First-principles data

La at the Ba position in Ba2Pd3Ga4Sn in C222 (substituted fraction x = 1/6) was studied in OFR2, where its average DOS within approximately ±0.4 eV of the Fermi level equals 0.535 states/eV per atom.

Within WC, a neutral H interstitial in WPt12 in Im-3 (26-atom cell) is found to have an average DOS within approximately ±0.4 eV of the Fermi level of 1.042 states/eV per atom.

Within DFT-PBEsol, a neutral Sr-site vacancy in SrPdRhGe2 in I-4m2 (calculated in a cell of 25 atoms) is found to have an average DOS within approximately ±0.4 eV of the Fermi level of 0.564 states/eV per atom.

Within TASK, Ir3B2 in Fdd2 is found to have an average DOS within approximately ±0.4 eV of the Fermi level of 0.498 states/eV per atom.